compound  symmetry  functional  result
ZnGaPS  Pmm2  HSE06  least vertical distance from the electrons' band to the next, near its edge, in HSE06, up to 5 eV 2.51 eV
ScAsSe2S  Pnma  HSE06  least vertical distance from the electrons' band to the next, near its edge, in HSE06, up to 5 eV 0.08 eV; limited density-of-states mass of the electrons in HSE06 0.74 mₑ
GaAl3As4  P63mc  HSE06  least vertical distance from the electrons' band to the next, near its edge, in HSE06, up to 5 eV 0.01 eV; limited density-of-states mass of the electrons in HSE06 0.15 mₑ
NbRhGe  F4̄3m  HSE06  least vertical distance from the electrons' band to the next, near its edge, in HSE06, up to 5 eV 0.51 eV
Ca₂HfSnN₄  R3̄m  HSE06  least vertical distance from the electrons' band to the next, near its edge, in HSE06, up to 5 eV 2.07 eV; limited density-of-states mass of the electrons in HSE06 1.27 mₑ
arsenolite (arsenic trioxide)  Fd3̄m  HSE06  least vertical distance from the electrons' band to the next, near its edge, in HSE06, up to 5 eV 0.00 eV